Relaxed structures from a DFT study of Ba on In's site in InAl3P4 (P-43m)

They can include metastable forms and reference structures, such as a clean host or a free molecule. Learned potentials proposed many of the starting structures, and made any amorphous part.

A periodic cell (Al36BaIn11P48, charge +2, atomic moments summing to 0.5 μB), relaxed in r2SCAN:
96
Lattice="5.5794 11.1589 5.5794 5.5794 5.5794 -11.1589 -5.5794 11.1589 -5.5794" pbc="T T T"
Al 0.404 13.882 -13.853
Al 2.794 22.299 -13.931
P 4.143 12.619 -12.593
P 4.129 18.228 -12.607
P 4.127 23.777 -12.576
P 1.591 15.356 -12.531
In 5.547 16.738 -11.17
Al 2.776 19.531 -11.158
Al 2.723 8.464 -11.133
In 0.085 11.164 -11.075
Al 2.886 13.973 -11.107
In 0.007 16.747 -11.133
In 5.576 22.311 -11.134
P 4.131 9.703 -9.702
P 7.05 12.613 -9.668
P 1.463 12.686 -9.694
P -1.465 15.296 -9.707
P 1.466 18.198 -9.687
P 6.982 18.207 -9.688
P 4.096 20.876 -9.692
P 4.178 15.296 -9.629
P 3.824 25.701 -8.947
Al 5.63 8.342 -8.397
Al 0.035 8.379 -8.398
Al 2.784 11.156 -8.374
Al 8.3 16.686 -8.432
Al 5.516 19.522 -8.359
Al 2.661 22.259 -8.425
Al -2.803 11.154 -8.318
Al 5.631 13.944 -8.313
Al -0.031 13.97 -8.34
Al 2.781 16.733 -8.347
Al 2.657 5.51 -8.112
P 3.879 24.098 -7.359
P 4.091 12.637 -7.059
P 6.973 20.914 -7.073
P 4.133 7.01 -7.044
P 1.456 9.705 -7.045
P 7.014 9.699 -7.025
P -1.465 12.625 -7.027
P 1.435 15.293 -7.027
P 4.108 18.192 -7.006
P 1.416 20.85 -7.009
P 7.11 15.267 -6.911
Al 2.763 8.342 -5.587
Al -2.77 8.452 -5.647
In 5.442 11.071 -5.638
In -0.004 11.168 -5.585
Al 2.753 13.943 -5.581
In -0.021 16.747 -5.577
In 5.555 16.73 -5.551
Al 2.761 19.523 -5.573
Al 2.685 2.875 -5.525
In -0.124 5.693 -5.53
Al 8.243 13.688 -5.482
Al -2.799 13.928 -5.541
Ba 10.417 16.504 -5.339
P -4.139 12.591 -4.157
P 4.102 20.904 -4.159
P 1.437 7.038 -4.112
P -1.447 9.716 -4.126
P 4.066 9.657 -4.114
P 6.812 12.495 -4.098
P 1.445 12.611 -4.116
P -1.45 15.288 -4.115
P 4.077 15.288 -4.129
P 7.105 18.119 -4.112
P 1.428 18.203 -4.12
Al 0.099 2.863 -2.847
Al -2.736 5.577 -2.767
Al 2.779 5.586 -2.784
Al -0.004 8.384 -2.784
Al 5.558 8.354 -2.793
Al 2.746 11.133 -2.787
Al -2.757 11.229 -2.832
Al 5.454 13.933 -2.764
Al 0.004 13.963 -2.786
Al 2.759 16.75 -2.796
Al 0.036 19.552 -2.753
P 4.103 7.042 -1.454
P 4.098 18.248 -1.521
P 1.478 4.139 -1.426
P 1.433 9.697 -1.43
P 4.048 12.591 -1.433
P 1.449 15.298 -1.438
P 1.427 20.916 -1.441
P 6.817 15.281 -1.336
In 0.018 5.588 0.02
Al 2.778 8.362 0.012
In 5.539 11.166 0.007
Al 2.751 13.946 0.012
P 1.582 18.15 1.395
P 4.124 9.688 1.47
P 7.045 12.579 1.455
P 4.101 15.272 1.465
P 3.868 12.919 3.814

A periodic cell (Al36BaIn11P48, charge -1), relaxed in r2SCAN:
96
Lattice="5.5794 11.1589 5.5794 5.5794 5.5794 -11.1589 -5.5794 11.1589 -5.5794" pbc="T T T"
P 4.114 12.604 -12.62
P 1.453 15.269 -12.62
P 4.162 18.192 -12.574
P 4.118 23.78 -12.617
In -0.003 11.168 -11.16
Al 2.785 13.935 -11.16
In -0.002 16.727 -11.163
In 5.585 16.72 -11.151
Al 2.793 19.528 -11.151
In 5.576 22.325 -11.158
Ba 5.612 5.685 -11.085
P 4.128 9.682 -9.709
P 1.462 12.6 -9.698
P -1.456 15.264 -9.703
P 4.129 15.258 -9.708
P 1.459 18.181 -9.702
P 7.009 18.184 -9.725
P 4.122 20.865 -9.698
P 7.033 23.782 -9.702
Al 2.791 11.133 -8.373
Al -0.003 13.923 -8.371
Al 5.578 13.925 -8.364
Al 2.796 16.714 -8.379
Al 8.334 16.735 -8.403
Al -0.003 19.51 -8.369
Al 5.579 19.523 -8.375
Al 2.775 22.301 -8.355
Al 8.356 22.311 -8.378
Al 5.61 8.419 -8.309
Al 5.544 25.06 -8.333
P 4.122 7.02 -7.052
P 1.463 15.254 -7.053
P 4.124 18.179 -7.051
P 1.454 9.685 -7.033
P 7.026 9.757 -6.967
P -1.471 12.602 -7.037
P 4.11 12.598 -7.037
P 7.033 15.261 -7.036
P 1.445 20.842 -7.027
P 6.999 20.895 -7.042
P 4.097 23.742 -6.998
In -0.01 5.592 -5.576
Al 2.786 8.341 -5.582
In -0.006 11.149 -5.581
Al 2.786 13.931 -5.579
Al 8.325 13.898 -5.552
Al -2.73 13.997 -5.551
In 0.047 16.749 -5.614
In 5.585 16.728 -5.583
Al 2.809 19.52 -5.586
Al 8.329 19.554 -5.613
In 5.538 11.166 -5.531
P 1.485 18.169 -4.159
P 4.169 20.846 -4.156
P 1.458 7.022 -4.116
P -1.462 9.691 -4.127
P 4.101 9.672 -4.115
P 1.455 12.6 -4.117
P 6.991 12.585 -4.09
P -1.39 15.337 -4.133
P 4.128 15.264 -4.131
P 7.053 18.174 -4.128
P 9.516 15.081 -3.949
P -3.835 12.894 -3.837
Al 2.784 5.554 -2.788
Al -0.005 8.354 -2.793
Al 2.777 11.133 -2.78
Al 0.005 13.948 -2.786
Al 5.567 13.94 -2.766
Al -2.78 16.728 -2.779
Al 2.799 16.723 -2.8
Al 8.329 16.681 -2.753
Al 0.024 19.485 -2.824
Al 5.591 19.507 -2.804
Al 2.82 22.263 -2.82
Al -2.739 11.168 -2.739
P 1.61 20.683 -1.62
P 1.451 4.101 -1.452
P 4.119 7.018 -1.466
P 1.447 9.678 -1.45
P 1.457 15.286 -1.455
P 4.154 18.167 -1.479
P 4.104 12.598 -1.45
P 6.994 15.267 -1.403
In -0.003 5.569 -0.004
Al 2.792 8.347 0
In 5.573 11.15 0.009
Al 2.779 13.943 0.003
Al 8.35 13.927 0.015
Al 2.818 19.486 -0.032
P 4.111 15.316 1.423
P 1.458 7.016 1.46
P 4.119 9.681 1.455
P 7.03 12.595 1.478
Al 5.545 13.975 2.75
P 3.901 12.811 3.901

A periodic cell (Al36BaIn11P48, charge +2, atomic moments summing to 0.5 μB), relaxed in r2SCAN:
96
Lattice="5.5794 11.1589 5.5794 5.5794 5.5794 -11.1589 -5.5794 11.1589 -5.5794" pbc="T T T"
P 1.74 18.923 -14.521
Al 2.85 16.79 -13.726
P 1.676 20.516 -12.928
P 4.039 12.631 -12.6
P 1.388 15.305 -12.603
P 4.114 23.767 -12.613
In 5.517 11.196 -11.16
Al 2.718 13.96 -11.139
In -0.053 16.738 -11.127
Al 2.877 19.432 -11.097
P 3.982 9.747 -9.754
P 1.357 12.645 -9.687
P -1.53 15.281 -9.694
P 4.121 15.253 -9.716
P 1.45 18.164 -9.701
P 7.048 18.195 -9.687
P 4.119 20.871 -9.712
P 7 23.799 -9.693
Al 2.651 11.164 -8.375
Al 5.576 13.922 -8.39
Al 8.306 16.615 -8.424
Al 2.794 16.702 -8.38
Al 0.011 19.498 -8.361
Al 5.542 19.509 -8.38
Al 2.773 22.286 -8.361
Al 8.318 22.336 -8.379
Al 5.504 25.134 -8.402
Al -0.104 13.949 -8.333
Al 5.175 8.465 -8.225
P 9.376 18.419 -7.316
P 4.083 12.582 -7.102
P 1.457 15.232 -7.075
P 4.092 18.187 -7.052
P 6.949 20.901 -7.067
P 4.071 23.789 -7.055
P 3.948 6.96 -6.97
P 1.374 9.707 -7.009
P -1.584 12.628 -6.951
P 6.991 15.245 -7.029
P 1.437 20.85 -7.032
In 0.12 16.8 -5.654
Al 2.776 13.935 -5.585
Al 8.378 13.955 -5.586
In 5.542 16.732 -5.599
Al 2.795 19.541 -5.577
Al 8.182 19.566 -5.578
In 5.516 22.357 -5.594
Al 2.653 8.338 -5.545
In -0.062 11.181 -5.549
In 5.396 11.233 -5.488
Al -2.685 14.167 -5.484
P 7.044 12.557 -4.173
P 9.662 15.293 -4.158
P 1.351 7.021 -4.079
P 4.096 9.615 -4.138
P -1.568 9.778 -4.1
P 1.469 12.587 -4.131
P 4.112 15.261 -4.141
P -1.265 15.387 -4.118
P 1.494 18.204 -4.13
P 6.978 18.169 -4.108
P 4.121 20.885 -4.135
Al -2.7 16.772 -2.862
Al 2.73 5.569 -2.779
Al -0.104 8.392 -2.779
Al 2.776 11.123 -2.792
Al 5.543 13.901 -2.818
Al 0.089 13.951 -2.769
Al 8.29 16.638 -2.821
Al 2.799 16.735 -2.794
Al 0.01 19.499 -2.799
Al 5.527 19.527 -2.786
Al 2.745 22.256 -2.773
P 4.118 7 -1.483
P 1.457 9.642 -1.482
P 4.102 12.58 -1.472
P 6.965 15.229 -1.458
P 1.429 20.807 -1.494
P 1.395 4.107 -1.397
P -1.291 12.604 -1.357
P 1.487 15.296 -1.432
P 4.092 18.206 -1.446
Al 2.797 8.325 -0.026
In 0.088 11.07 0.048
In 5.561 11.146 0
Al 2.797 13.931 -0.009
Al 8.321 13.929 -0.001
In 0.005 16.747 -0.002
In 5.548 16.741 -0.039
Al 2.729 19.543 -0.017
Ba 0.253 0.627 0.153
P 1.452 7.008 1.442
P 4.121 9.653 1.428
P 4.084 15.318 1.435
P 7.01 12.592 1.475
Al 5.57 14.006 2.706

A periodic cell (Al18BaIn5P24, charge -1), relaxed in r2SCAN with forces of up to 0.18 eV/Å left:
48
Lattice="-5.5794 -5.5794 5.5794 -5.5794 5.5794 5.5794 -5.5794 0 -11.1589" pbc="T T T"
P -7.008 1.405 -7.064
P -9.733 -1.466 -6.998
Ba -11.095 -5.529 -5.578
In -5.542 0.001 -5.618
Al -8.337 2.726 -5.609
Al -8.326 -2.737 -5.536
P -6.981 -1.393 -4.118
P -9.709 1.454 -4.12
P -9.471 -3.876 -3.865
Al -5.59 -2.775 -2.765
Al -13.912 -0.047 -2.806
Al -8.373 0.011 -2.782
Al -2.836 0.022 -2.824
Al -11.147 -2.737 -2.739
Al -11.197 2.732 -2.745
P -4.106 -1.475 -1.454
P -7.04 1.477 -1.469
P -9.697 4.098 -1.468
P -7.012 -4.107 -1.387
P -9.721 -1.389 -1.403
P -12.631 1.408 -1.387
In -5.579 -0.003 -0.063
Al -8.378 -2.751 0.009
Al -8.375 2.785 0.007
In -11.174 0.002 0.073
P -9.731 -4.099 1.421
P -7.034 -1.397 1.424
P -4.122 1.398 1.406
P -12.656 -1.463 1.467
P -9.718 1.481 1.482
P -7.054 4.104 1.475
Al -5.57 2.717 2.744
Al -11.172 -2.771 2.781
Al -5.616 -2.75 2.766
Al -2.826 -0.05 2.808
Al -8.385 0.01 2.792
Al -13.913 0.03 2.851
P -7.247 -3.932 3.927
P -3.921 3.865 3.9
P -9.754 -1.41 4.126
P -7.048 1.446 4.127
Al -8.421 -2.762 5.552
In -11.186 -0.004 5.631
In -5.576 0.009 5.573
Al -8.405 2.732 5.618
P -7.016 -1.469 7.001
P -9.738 1.411 7.079
P -7.206 3.923 7.206

A periodic cell (Al18BaIn5P24, charge +3), relaxed in HSE06:
48
Lattice="-5.5794 -5.5794 5.5794 -5.5794 5.5794 5.5794 -5.5794 0 -11.1589" pbc="T T T"
Al -8.434 -0.06 -8.153
P -6.945 1.418 -7.081
In -5.548 -0.036 -5.594
Al -8.205 2.744 -5.587
Al -8.465 -2.73 -5.509
P -9.781 -4.206 -4.271
P -9.577 1.415 -4.196
P -12.639 -1.451 -4.085
P -6.982 -1.474 -4.136
P -12.891 3.441 -3.425
Al -11.1 -2.832 -2.878
Al -2.861 -0.031 -2.875
Al -5.54 -2.762 -2.768
Al -8.265 -0.002 -2.82
Al -10.726 2.762 -2.716
P -12.804 1.867 -1.805
P -15.028 -1.641 -1.644
P -9.676 -1.443 -1.561
P -7.043 -4.058 -1.496
P -6.993 1.494 -1.493
P -4.049 -1.457 -1.38
P -9.522 4.22 -1.41
In -5.58 0.02 -0.051
Al -8.367 -2.755 -0.031
Al -8.282 2.794 0.006
In -10.948 -0.087 0.064
P -9.712 -4.092 1.409
P -12.603 -1.37 1.41
P -7.069 -1.373 1.411
P -9.674 1.524 1.445
P -4.049 1.342 1.459
P -6.996 4.099 1.497
Al -5.61 -2.669 2.737
Al -13.949 0.127 2.708
Al -5.545 2.695 2.735
Al -11.138 -2.745 2.753
Al -8.366 0.047 2.796
P -7.319 -3.837 3.882
P -9.723 -1.405 4.108
P -4.271 -1.432 4.239
P -7.043 1.511 4.164
In -11.297 -0.036 5.496
Ba -6.194 5.088 5.518
Al -8.459 -2.699 5.64
In -5.663 0.063 5.65
Al -8.527 2.582 5.666
P -9.929 1.361 7.044
Al -8.405 0.076 8.271

A periodic cell (Al18BaIn5P24, charge +2, net moment 1 μB), relaxed in HSE06:
48
Lattice="-5.5794 -5.5794 5.5794 -5.5794 5.5794 5.5794 -5.5794 0 -11.1589" pbc="T T T"
Al -8.457 -0.078 -8.136
P -6.963 1.422 -7.099
P -9.73 4.136 -6.967
Al -8.308 2.805 -5.695
In -5.545 -0.021 -5.631
Al -8.427 -2.737 -5.529
P -9.722 -4.151 -4.222
P -6.945 -1.477 -4.153
P -9.547 1.393 -4.221
P -12.648 -1.451 -4.087
P -12.887 3.379 -3.403
Al -11.099 -2.81 -2.872
Al -2.831 -0.06 -2.895
Al -8.254 -0.018 -2.843
Al -10.721 2.721 -2.745
P -12.812 1.785 -1.804
P -9.673 -1.43 -1.555
P -7.023 -4.069 -1.507
P -6.977 1.477 -1.516
P -4.023 -1.471 -1.377
P -9.525 4.195 -1.432
In -5.546 0.032 -0.054
Al -8.355 -2.761 -0.049
In -10.977 -0.055 0.037
Al -8.265 2.785 -0.013
Ba -0.793 -0.204 0.212
P -9.694 -4.109 1.391
P -12.613 -1.396 1.362
P -7.043 -1.385 1.385
P -9.657 1.511 1.43
P -4.036 1.351 1.466
P -6.973 4.066 1.481
Al -11.139 -2.752 2.714
Al -5.576 -2.696 2.702
Al -13.923 0.1 2.697
Al -8.345 0.028 2.779
Al -11.091 2.811 2.806
Al -5.458 2.772 2.817
P -7.338 -3.81 3.811
P -9.731 -1.41 4.083
P -7.016 1.483 4.122
P -4.279 -1.455 4.246
In -11.283 -0.035 5.506
Al -8.457 -2.692 5.62
Al -8.466 2.547 5.65
In -5.673 0.051 5.66
P -9.874 1.333 7.038
Al -8.494 -0.066 8.358

A periodic cell (Al18BaIn5P24, charge +1), relaxed in HSE06 with forces of up to 0.15 eV/Å left:
48
Lattice="-5.5794 -5.5794 5.5794 -5.5794 5.5794 5.5794 -5.5794 0 -11.1589" pbc="T T T"
Al -8.215 -0.017 -8.377
P -9.634 -1.401 -7.091
P -6.847 1.42 -7.088
Al -8.256 2.612 -5.688
Al -8.33 -2.691 -5.559
In -5.456 0.024 -5.565
P -12.438 -1.391 -4.277
P -9.708 1.541 -4.161
P -6.989 -1.339 -4.135
P -9.59 -3.908 -4.018
Al -11.072 -2.67 -2.785
Al -5.608 -2.679 -2.75
Al -8.374 0.076 -2.818
Al -2.83 0.17 -2.763
Al -11.257 2.825 -2.833
P -12.699 1.429 -1.487
P -7.071 1.579 -1.471
P -9.735 4.148 -1.541
P -7.033 -4.052 -1.43
P -9.688 -1.314 -1.419
P -4.121 -1.324 -1.397
Ba -16.088 -0.241 -0.403
Al -8.362 -2.688 -0.007
In -11.186 0.091 0.009
In -5.717 0.06 -0.047
Al -8.475 2.857 -0.039
P -12.723 -1.39 1.344
P -9.717 -3.994 1.444
P -7.201 4.253 1.388
P -7.044 -1.351 1.504
P -9.759 1.552 1.477
P -3.892 1.787 1.707
Al -11.233 -2.695 2.719
Al -5.999 2.757 2.676
Al -5.609 -2.72 2.824
Al -8.48 0.047 2.791
Al -13.958 0.106 2.788
P -3.837 3.379 3.303
P -7.046 -4.043 4.123
P -9.789 -1.411 4.106
P -7.183 1.455 4.171
In -5.469 0.108 5.45
Al -8.291 -2.652 5.481
In -11.191 0.052 5.578
Al -8.431 2.859 5.655
P -7.017 4.159 6.955
P -9.765 1.471 7.063
Al -8.246 -0.008 8.1

A periodic cell (Al18BaIn5P24, net moment 1 μB), relaxed in HSE06:
48
Lattice="-5.5794 -5.5794 5.5794 -5.5794 5.5794 5.5794 -5.5794 0 -11.1589" pbc="T T T"
P -7.025 1.386 -7.061
Al -8.315 -2.667 -5.573
In -5.525 0.017 -5.592
Al -8.352 2.682 -5.603
P -6.996 -1.376 -4.11
P -9.758 1.46 -4.122
P -9.395 -3.716 -3.723
Al -5.593 -2.775 -2.779
Al -8.408 0.026 -2.786
Al -2.8 0.03 -2.784
Al -11.265 2.775 -2.793
Al -5.628 2.8 -2.802
Al -11.23 -2.686 -2.698
P -4.118 -1.473 -1.48
P -7.065 1.463 -1.465
P -9.739 4.094 -1.479
P -7.009 -4.1 -1.386
P -9.736 -1.382 -1.39
P -12.681 1.417 -1.412
In -5.596 -0.033 -0.072
Al -8.392 -2.759 0.023
Ba -16.133 0.031 0.029
Al -8.401 2.784 -0.01
In -11.193 0.035 0.062
P -12.694 -1.444 1.438
P -7.049 -1.416 1.434
P -4.146 1.394 1.374
P -7.084 4.123 1.438
P -9.723 -4.095 1.457
P -9.726 1.475 1.475
Al -2.81 -0.05 2.73
Al -5.66 2.68 2.675
Al -5.652 -2.791 2.782
Al -8.402 -0.006 2.788
Al -13.905 0.011 2.902
P -3.883 3.753 3.757
P -7.079 -4.107 4.089
P -4.146 -1.465 4.105
P -9.754 -1.448 4.107
P -7.075 1.44 4.119
Al -8.398 -2.817 5.518
In -5.574 0.007 5.531
In -11.161 -0.022 5.613
Al -8.392 2.782 5.594
P -7.02 -1.465 6.957
P -9.739 1.446 7.048
P -7.084 4.075 7.028
Al -8.338 -0.022 8.27

A periodic cell (Al18BaIn5P24, charge -1), relaxed in HSE06:
48
Lattice="-5.5794 -5.5794 5.5794 -5.5794 5.5794 5.5794 -5.5794 0 -11.1589" pbc="T T T"
P -7.015 1.407 -7.08
P -9.725 -1.465 -7.009
Ba -11.153 -5.461 -5.574
Al -8.317 -2.749 -5.552
In -5.542 0.005 -5.639
Al -8.341 2.735 -5.617
P -6.971 -1.401 -4.138
P -9.699 1.447 -4.131
P -12.763 3.918 -3.968
P -9.458 -3.887 -3.878
Al -5.582 -2.779 -2.778
Al -13.918 -0.053 -2.795
Al -8.365 0 -2.803
Al -2.826 0.019 -2.843
Al -11.18 2.727 -2.757
Al -11.136 -2.743 -2.75
P -4.093 -1.477 -1.473
P -7.034 1.472 -1.492
P -9.685 4.093 -1.476
P -7.01 -4.111 -1.405
P -9.716 -1.39 -1.413
P -12.613 1.404 -1.4
In -5.563 0.006 -0.084
Al -8.367 -2.753 -0.004
Al -8.367 2.774 -0.007
In -11.162 0.005 0.073
P -9.723 -4.11 1.397
P -7.014 -1.389 1.398
P -4.117 1.409 1.394
P -12.639 -1.474 1.46
P -9.698 1.475 1.483
P -7.052 4.094 1.462
Al -5.597 -2.745 2.737
Al -5.557 2.733 2.748
Al -11.155 -2.78 2.767
Al -2.82 -0.056 2.786
Al -13.905 0.018 2.834
Al -8.365 0 2.788
P -7.263 -3.895 3.873
P -3.977 3.926 3.964
P -9.757 -1.405 4.123
P -7.036 1.448 4.119
Al -8.414 -2.751 5.539
In -11.189 -0.001 5.623
In -5.579 0.001 5.574
Al -8.394 2.734 5.606
P -7.012 -1.466 7
P -9.723 1.405 7.064

A periodic cell (Al18BaIn5P24, net moment 1 μB), relaxed in HSE06 with forces of up to 0.15 eV/Å left:
48
Lattice="-5.5794 -5.5794 5.5794 -5.5794 5.5794 5.5794 -5.5794 0 -11.1589" pbc="T T T"
Al -8.349 -0.084 -8.339
P -9.602 3.996 -7.083
P -9.703 -1.49 -6.978
P -7.011 1.412 -7.048
In -11.138 -0.004 -5.563
In -5.556 -0.03 -5.63
Al -8.341 2.742 -5.583
Al -8.308 -2.809 -5.519
P -12.566 -1.49 -4.138
P -6.971 -1.433 -4.114
P -9.676 1.427 -4.111
P -9.545 -4.036 -3.963
P -12.663 3.957 -3.986
Al -2.877 -0.056 -2.902
Al -13.901 -0.075 -2.752
Al -8.35 -0.017 -2.79
Al -5.586 2.79 -2.801
Al -11.105 -2.798 -2.746
Al -11.134 2.721 -2.741
P -7.024 1.457 -1.469
P -7.006 -4.119 -1.424
P -4.073 -1.49 -1.433
P -9.703 -1.415 -1.421
P -12.592 1.402 -1.403
P -9.659 4.084 -1.444
In -5.543 0.016 -0.07
Al -8.358 -2.768 -0.025
Al -8.347 2.766 0.016
In -11.151 -0.014 0.064
P -9.729 -4.102 1.394
P -7.024 -1.391 1.399
P -4.083 1.388 1.431
P -12.618 -1.481 1.47
P -9.688 1.46 1.479
P -7.001 4.084 1.477
Al -5.52 -2.688 2.682
Al -13.909 -0.012 2.828
Al -8.349 0.023 2.798
Al -5.509 2.737 2.8
Al -11.138 2.785 2.808
P -7.471 -3.69 3.658
P -9.754 -1.396 4.109
P -7.007 1.441 4.137
Ba -5.832 -5.287 5.387
Al -8.47 -2.687 5.607
In -11.186 0.017 5.62
Al -8.339 2.731 5.64
P -9.693 1.388 7.075

A periodic cell (Al18BaIn5P24, charge +1, net moment 2 μB), relaxed in HSE06:
48
Lattice="-5.5794 -5.5794 5.5794 -5.5794 5.5794 5.5794 -5.5794 0 -11.1589" pbc="T T T"
P -7.045 1.395 -7.059
P -9.725 -1.51 -7.01
Al -8.229 -2.721 -5.602
In -5.547 -0.006 -5.63
Al -8.386 2.735 -5.608
P -6.967 -1.413 -4.104
P -9.711 1.425 -4.128
P -12.607 4.07 -4.126
P -9.306 -3.798 -3.721
Al -2.876 -0.118 -2.884
Al -13.942 -0.111 -2.784
Al -8.377 0 -2.799
Al -11.189 2.752 -2.814
Al -5.604 2.77 -2.802
Al -11.191 -2.734 -2.676
P -12.621 1.394 -1.454
P -7.047 1.446 -1.473
P -9.711 4.064 -1.457
P -7.018 -4.129 -1.427
P -4.116 -1.506 -1.435
P -9.7 -1.414 -1.407
In -5.566 0.009 -0.067
Al -8.371 -2.791 -0.001
Al -8.371 2.752 0.001
In -11.169 0.014 0.051
P -9.721 -4.126 1.428
P -12.621 -1.498 1.429
P -7.045 -1.404 1.399
P -4.117 1.387 1.444
P -7.022 4.068 1.447
P -9.697 1.444 1.474
Al -5.552 -2.722 2.657
Al -2.78 -0.101 2.764
Al -8.371 -0.001 2.802
Al -5.56 2.729 2.792
Al -11.141 2.768 2.8
Al -13.862 -0.112 2.879
P -7.436 -3.805 3.718
P -9.769 -1.425 4.105
P -7.034 1.423 4.13
P -4.098 4.015 4.086
Ba -5.52 -5.03 5.518
Al -8.494 -2.739 5.597
In -11.177 -0.001 5.622
In -5.574 -0.01 5.571
Al -8.336 2.755 5.612
P -7.004 -1.515 6.992
P -9.686 1.399 7.056

A periodic cell (Al18BaIn5P24, charge +1), relaxed in HSE06:
48
Lattice="-5.5794 -5.5794 5.5794 -5.5794 5.5794 5.5794 -5.5794 0 -11.1589" pbc="T T T"
P -7.056 1.392 -7.053
P -9.724 -1.517 -7.003
Al -8.233 -2.737 -5.598
In -5.556 -0.008 -5.634
Al -8.402 2.756 -5.616
P -6.97 -1.422 -4.105
P -9.708 1.429 -4.133
P -12.597 4.074 -4.135
P -9.307 -3.825 -3.713
Al -2.885 -0.119 -2.899
Al -13.946 -0.111 -2.782
Al -8.371 0.004 -2.806
Al -11.188 2.753 -2.816
Al -5.599 2.766 -2.807
Al -11.196 -2.739 -2.671
P -12.616 1.389 -1.459
P -7.037 1.439 -1.472
P -9.712 4.06 -1.45
P -7.008 -4.126 -1.418
P -4.114 -1.508 -1.441
P -9.691 -1.419 -1.42
In -5.561 0.001 -0.061
Al -8.369 -2.792 -0.003
In -11.169 0.002 0.043
Al -8.366 2.747 -0.002
P -9.729 -4.127 1.41
P -12.62 -1.502 1.429
P -7.044 -1.414 1.408
P -7.019 4.067 1.443
P -9.7 1.44 1.463
P -4.123 1.385 1.451
Al -5.544 -2.733 2.661
Al -2.781 -0.111 2.764
Al -8.366 0.004 2.798
Al -5.55 2.75 2.805
Al -11.14 2.765 2.797
Al -13.851 -0.121 2.894
P -7.431 -3.825 3.714
P -9.762 -1.427 4.096
P -7.03 1.429 4.125
P -4.122 4.062 4.109
Ba -5.561 -4.941 5.562
Al -8.5 -2.742 5.596
In -11.171 -0.008 5.62
In -5.573 -0.006 5.569
Al -8.332 2.758 5.61
P -7.001 -1.516 6.986
P -9.68 1.396 7.048

A periodic cell (Al18BaIn5P24, charge +3), relaxed in DD-RSH-CAM:
48
Lattice="-5.5794 -5.5794 5.5794 -5.5794 5.5794 5.5794 -5.5794 0 -11.1589" pbc="T T T"
Al -8.433 -0.06 -8.151
P -6.947 1.422 -7.082
In -5.548 -0.037 -5.594
Al -8.206 2.748 -5.587
Al -8.465 -2.732 -5.508
P -9.784 -4.211 -4.276
P -9.572 1.415 -4.195
P -12.642 -1.453 -4.082
P -6.984 -1.478 -4.134
P -12.888 3.438 -3.421
Al -11.099 -2.834 -2.88
Al -2.858 -0.03 -2.872
Al -5.538 -2.762 -2.768
Al -8.264 -0.003 -2.82
Al -10.722 2.762 -2.716
P -12.802 1.865 -1.802
P -15.032 -1.636 -1.638
P -9.674 -1.445 -1.566
P -7.046 -4.054 -1.499
P -6.995 1.497 -1.496
P -4.045 -1.46 -1.381
P -9.516 4.219 -1.411
In -5.579 0.021 -0.051
Al -8.368 -2.754 -0.031
In -10.959 -0.072 0.046
Al -8.281 2.793 0.008
P -9.71 -4.091 1.412
P -12.604 -1.367 1.409
P -7.071 -1.375 1.413
P -9.674 1.524 1.444
P -4.046 1.344 1.463
P -6.997 4.097 1.499
Al -5.611 -2.671 2.739
Al -13.949 0.128 2.706
Al -5.544 2.698 2.74
Al -11.138 -2.743 2.751
Al -8.367 0.047 2.795
P -7.315 -3.839 3.886
P -9.719 -1.409 4.105
P -4.268 -1.436 4.238
P -7.046 1.512 4.161
In -11.298 -0.038 5.493
Ba -6.203 5.083 5.521
Al -8.458 -2.701 5.641
In -5.663 0.063 5.65
Al -8.526 2.581 5.668
P -9.928 1.362 7.046
Al -8.407 0.076 8.275

A periodic cell (Al18BaIn5P24, charge +2, net moment 1 μB), relaxed in DD-RSH-CAM:
48
Lattice="-5.5794 -5.5794 5.5794 -5.5794 5.5794 5.5794 -5.5794 0 -11.1589" pbc="T T T"
Al -8.456 -0.079 -8.135
P -6.965 1.426 -7.102
P -9.735 4.142 -6.96
Al -8.308 2.807 -5.695
In -5.545 -0.022 -5.631
Al -8.426 -2.739 -5.529
P -9.726 -4.157 -4.229
P -6.947 -1.481 -4.151
P -9.542 1.394 -4.221
P -12.651 -1.454 -4.083
P -12.884 3.378 -3.401
Al -11.098 -2.812 -2.874
Al -2.828 -0.061 -2.893
Al -8.253 -0.02 -2.843
Al -10.717 2.722 -2.746
P -12.811 1.785 -1.805
P -9.671 -1.432 -1.558
P -7.026 -4.066 -1.51
P -6.98 1.48 -1.518
P -4.021 -1.474 -1.379
P -9.52 4.195 -1.433
In -5.546 0.033 -0.054
Al -8.357 -2.76 -0.049
In -10.986 -0.045 0.024
Al -8.264 2.785 -0.012
Ba -0.806 -0.205 0.217
P -9.691 -4.107 1.394
P -12.614 -1.395 1.361
P -7.045 -1.388 1.388
P -9.656 1.512 1.43
P -4.034 1.354 1.47
P -6.973 4.064 1.484
Al -11.139 -2.751 2.712
Al -5.575 -2.698 2.704
Al -13.923 0.1 2.694
Al -8.346 0.028 2.778
Al -11.089 2.81 2.806
Al -5.457 2.774 2.82
P -7.335 -3.812 3.813
P -9.728 -1.413 4.081
P -7.018 1.485 4.118
P -4.277 -1.458 4.245
In -11.284 -0.035 5.504
Al -8.456 -2.693 5.621
Al -8.463 2.547 5.65
In -5.675 0.051 5.662
P -9.872 1.334 7.04
Al -8.495 -0.066 8.361
